r²SCAN+rVV10 predicts that wz-AlN:Mg,Hf with 8.33% Mg and 8.33% Hf as percentages of all cation sites ((0001) film at +1% biaxial strain, one quasi-random Al40Mg4Hf4N48 cell, single domain) has a clamped-ion piezoelectric constant e33 of -0.38 C/m², an internal-strain part of the piezoelectric constant e33 of 2.53 C/m² and a clamped-ion elastic constant C33 of 414 GPa. r²SCAN+rVV10 predicts that wz-AlN:Ca,Ti with 16.7% Ca and 16.7% Ti as percentages of all cation sites ((0001) film at -1% biaxial strain, one quasi-random Al32Ca8Ti8N48 cell, single domain) has a clamped-ion piezoelectric constant e33 of -0.64 C/m², an internal-strain part of the piezoelectric constant e33 of 1.95 C/m² and a clamped-ion elastic constant C33 of 390 GPa. r²SCAN+rVV10 gives wz-AlN:Mg,Si with 8.33% Mg and 8.33% Si as percentages of all cation sites ((0001) film at -1% biaxial strain, one quasi-random Al40Mg4Si4N48 cell, single domain) a clamped-ion piezoelectric constant e33 of -0.46 C/m², an internal-strain part of the piezoelectric constant e33 of 1.77 C/m² and a clamped-ion elastic constant C33 of 491 GPa. r²SCAN+rVV10 gives Pca2₁ Hf0.5Zr0.5O2 with La on 3.12% and Ta on 3.12% of the cation sites (stress-free, one quasi-random Hf15Zr15LaTaO64 cell, single domain, axis 1 the long one and 3 along the polarization as counted from fluorite) a clamped-ion piezoelectric constant e33 of 0.64 C/m², an internal-strain part of the piezoelectric constant e33 of -2.30 C/m² and a clamped-ion elastic constant C33 of 434 GPa. r²SCAN+rVV10 predicts that Pca2₁ Hf0.5Zr0.5O2 with La on 6.25% and Ta on 6.25% of the cation sites ((001) film at -2% biaxial strain, one quasi-random Hf14Zr14La2Ta2O64 cell, single domain, axis 1 the long one and 3 along the polarization as counted from fluorite) has a clamped-ion piezoelectric constant e33 of 0.68 C/m², an internal-strain part of the piezoelectric constant e33 of -1.76 C/m² and a clamped-ion elastic constant C33 of 450 GPa. r²SCAN+rVV10 predicts that wurtzite AlN with Sr on 12.5% of the cation sites and Si on 12.5% of the cation sites (stress-free, one quasi-random Al36Sr6Si6N48 cell, single domain) has a clamped-ion piezoelectric constant e33 of -0.47 C/m², an internal-strain part of the piezoelectric constant e33 of 1.52 C/m² and a clamped-ion elastic constant C33 of 436 GPa. r²SCAN+rVV10 predicts that gallium-doped Hf0.75Zr0.25O2 in the polar Pca2_1 phase, Ga on 6.25% of cation sites with compensating V_O on 1.56% of O sites (stress-free, one quasi-random Hf23Zr7Ga2O63 cell, single domain, axis 1 the long one and 3 along the polarization as counted from fluorite) has a clamped-ion piezoelectric constant e33 of 0.58 C/m², an internal-strain part of the piezoelectric constant e33 of -1.89 C/m² and a clamped-ion elastic constant C33 of 449 GPa. r²SCAN+rVV10 gives polar orthorhombic (Pca21) Hf0.5Zr0.5O2 with Sr on 3.12% of the cation sites and compensating vacancies on 1.56% of the O sites ((111) film at +2% biaxial strain, one quasi-random Zr16Hf15SrO63 cell, single domain, axis 1 the long one and 3 along the polarization as counted from fluorite) a clamped-ion piezoelectric constant e33 of 0.58 C/m², an internal-strain part of the piezoelectric constant e33 of -1.95 C/m² and a clamped-ion elastic constant C33 of 410 GPa. r²SCAN+rVV10 predicts that wurtzite ZnO with Ca on 25% of the cation sites ((0001) film at +1% biaxial strain, one quasi-random Zn36Ca12O48 cell, single domain) has a clamped-ion piezoelectric constant e33 of -0.50 C/m², an internal-strain part of the piezoelectric constant e33 of 2.39 C/m² and a clamped-ion elastic constant C33 of 241 GPa. r²SCAN+rVV10 gives w-Ga0.75Sc0.25N:B with B at 16.7% of cation sites (stress-free, one quasi-random Ga28Sc12B8N48 cell, single domain) a clamped-ion piezoelectric constant e33 of -0.86 C/m², an internal-strain part of the piezoelectric constant e33 of 2.36 C/m² and a clamped-ion elastic constant C33 of 406 GPa. r²SCAN+rVV10 predicts that w-AlN:B with B at 4.17% of cation sites ((0001) film at +2% biaxial strain, one quasi-random Al46B2N48 cell, single domain) has a clamped-ion piezoelectric constant e33 of -0.33 C/m², an internal-strain part of the piezoelectric constant e33 of 2.23 C/m² and a clamped-ion elastic constant C33 of 445 GPa. r²SCAN+rVV10 predicts that wurtzite AlN co-doped with Mg on 8.33% of cation sites and O on 8.33% of anion sites (stress-free, one quasi-random Al44Mg4N44O4 cell, single domain) has a clamped-ion piezoelectric constant e33 of -0.39 C/m², an internal-strain part of the piezoelectric constant e33 of 1.99 C/m² and a clamped-ion elastic constant C33 of 447 GPa. r²SCAN+rVV10 gives barium-doped ZrO2 in the polar Pca2_1 phase, Ba on 3.12% of cation sites with compensating V_O on 1.56% of O sites ((001) film at +3% biaxial strain, one quasi-random Zr31BaO63 cell, single domain, axis 1 the long one and 3 along the polarization as counted from fluorite) a clamped-ion piezoelectric constant e33 of 0.53 C/m², an internal-strain part of the piezoelectric constant e33 of -3.08 C/m² and a clamped-ion elastic constant C33 of 383 GPa. r²SCAN+rVV10 predicts that wz-AlN:Zn,Ta with 16.7% Zn and 8.33% Ta as percentages of all cation sites (stress-free, one quasi-random Al36Zn8Ta4N48 cell, single domain) has a clamped-ion piezoelectric constant e33 of -0.60 C/m², an internal-strain part of the piezoelectric constant e33 of 2.15 C/m² and a clamped-ion elastic constant C33 of 450 GPa. r²SCAN+rVV10 gives w-GaN:Y with Y at 33.3% of cation sites ((0001) film at -1% biaxial strain, one quasi-random Ga32Y16N48 cell, single domain) a clamped-ion piezoelectric constant e33 of -0.86 C/m², an internal-strain part of the piezoelectric constant e33 of 2.49 C/m² and a clamped-ion elastic constant C33 of 344 GPa. r²SCAN+rVV10 gives w-AlN:Sc with Sc at 16.7% of cation sites ((0001) film at +1% biaxial strain, one quasi-random Al40Sc8N48 cell, single domain) a clamped-ion piezoelectric constant e33 of -0.42 C/m², an internal-strain part of the piezoelectric constant e33 of 2.70 C/m² and a clamped-ion elastic constant C33 of 397 GPa.